HSE06+D3(BJ) gives monoclinic InAlSe2 (Cm, no. 8) a calculated band gap Eg of 1.91 eV.
DFT (r2SCAN) gives the tetragonal CuNi4Pt5(110) surface (P4/mmm, no. 123) (slab thickness = 7.6 Å) a WF of 5.13 eV.
DFT (LDA) predicts that cubic Sn4Pt4Mn3Li (P-43m, no. 215) (remark: doubtful: it includes the strain energy of another functional's geometry) has a formation energy per atom of -0.21 eV per atom.
r2SCAN+D3(BJ) predicts that the trigonal Ti2TaSiC4(11-20) surface (P3m1, no. 156) (slab thickness = 4.9 Å) has a surface energy σ of 2.29 J m-2.
HLE16 gives the orthorhombic Ga3In2As3Sb2(100) surface (Imm2, no. 44) (slab thickness = 8.5 Å) an electron affinity of 4.63 eV.
MACE-MPA-0 (machine-learned potential) predicts that a neutral vacancy on the tin sublattice (4-fold site) in tetragonal Sn3ZnPt4Ca2 (P-4m2, no. 115) (30-atom supercell, referenced to the pure elements) has a defect formation enthalpy ΔHf of 2.31 eV.
r2SCAN+rVV10 predicts that iron substituting for platinum in 1T-PtS2 (substituted fraction x = 1/9) has a substitution energy E_sub of 0.65 eV.
vdW-DF-cx predicts that trigonal Al3Ir2 (P-3m1, no. 164) has an electronic density of states near the Fermi level (within about 0.4 eV) of 0.480 states/eV per atom.